Calculated properties

We ran harmonic transition-state theory on optB88-vdW//rev-vdW-DF2 on the surface step SiH4* + Br* → SiH3* + HBr* on Si-terminated tetragonal WSi2(112) with 6.4 Br per nm² already adsorbed (slab cell with a surface area of 1.24 nm²) (remark: the same calculation in rev-vdW-DF2 missed its lab check on clean surfaces' barriers; the surface itself rearranges; the layer rearranges into a higher form than its reference, and a lower one may exist; the layer has a lower arrangement that the search missed; the barrier may be too high, as the path starts above the reactants' lowest state) and found that its log10 of the forward rate constant in s⁻¹ (200 °C, per site at unit coverages) is -12.3, its log10 of the forward rate constant in s⁻¹ (300 °C, per site at unit coverages) is -8.1 and its log10 of the forward rate constant in s⁻¹ (400 °C, per site at unit coverages) is -5.1.